Simulation summary

single Cl atom inserted into amorphous W2C, in one cell, at the highest saddle of the easiest endless path, with nearby atoms W 2.38, W 2.39, W 2.41, W 2.43, C 2.55, C 2.55, C 2.60, W 2.82 Å away, without zero-point energy by DFT-r2SCAN (remark: not checked against measurements; a most stable site has a host atom moved to another place, and a lower one may have been missed; for H in metallic glasses such barriers are mostly above the measured ones; a learned potential made the glass) → diffusion barrier 3.33 eV
single Cl atom inserted into amorphous Ta4N, in one cell, at the highest saddle of the easiest endless path, with nearby atoms Ta 2.30, Ta 2.30, Ta 2.41, Ta 2.51, Ta 2.79, Ta 2.80 Å away, without zero-point energy by PBEsol on rescaled r2SCAN geometries (remark: not checked against measurements; a most stable site has a host atom moved to another place, and a lower one may have been missed; for H in metallic glasses such barriers are mostly above the measured ones; a learned potential made the glass) → diffusion barrier 3.42 eV